Compound & Space group & Case & Functional & Result \\
\hline
trigonal W2CrSi2C5 & P3m1, No. 156 & on the lattice of W2HfSi2C5 & r2SCAN meta-GGA & N(E) within ~0.2 eV of EF 0.354 states/eV per atom; spin polarisation near the Fermi level -23.35 %; maximum spin magnetic moment on a single atom 2.050 μ_B \\
tetragonal Zr2AuCd & P4mm, No. 99 & - & TM & N(E) within ~0.2 eV of EF 0.372 states/eV per atom; Fermi velocity averaged over the Fermi surface 4.839 10⁵ m/s \\